DFT results

| compound | case | functional | remark | average energy of the spin-majority V d-derived level within the conduction band, referenced to the valence-band maximum [eV] | E_d,min − E_V for the majority-spin V d level in the conduction band [eV] | upper band edge of the majority-channel V d states in the conduction band relative to the VBM [eV] | occupation of the majority-spin V d level in the conduction band [%] | percentage of the majority-spin V d level in the conduction band residing on V [%] |
|---|---|---|---|---|---|---|---|---|
| cubic SiC (3C, F-43m) with 6.25% of the silicon atoms replaced by vanadium (3.0×10²¹ cm⁻³) | neutral impurities periodically arranged on sites of -42m symmetry, undoped crystal's r2SCAN cell dimensions, no spin-orbit interaction | r²SCAN | not checked against measurements; another form is close in energy, and other methods may prefer it | 2.91 | 1.92 | 4.54 | 0.0 | 61 |